Simulation summary

LDA+SOC predicts that Sn2ZrSe5Te in No. 156 has a density of states within about 0.2 eV of the Fermi level of 0.167 states/eV per atom.